Computed values

With GGA-PBEsol, we obtain for the hop of a single Mn impurity into an adjacent Ru vacancy in Ru in P6_3/mmc, #194 (hop length 2.64 Å, hop vector (0.33, 0.67, 0.5) in units of the lattice vectors a, b, c) (remark: not checked against measurements) an energy barrier of 1.46 eV.

Calculations on the hop of a single Co impurity into an adjacent Nb vacancy in Nb in Im-3m, #229 (hop length 2.86 Å, hop vector (0.5, 0.5, 0.5) in units of the lattice vectors a, b, c) with r²SCAN (remark: not checked against measurements) yield an energy barrier of 1.07 eV.